DFT results

[r²SCAN] CoRhGe (Pnma): magnetic moment = 0.50 Bohr magnetons per atom
[r²SCAN] ZnMnO2 (I-42d): ρ_calc = 5.13 g/cm^3, E_hull (compound itself excluded from the hull) = 15 meV per atom, cohesive energy Ec = 4.35 eV atom⁻¹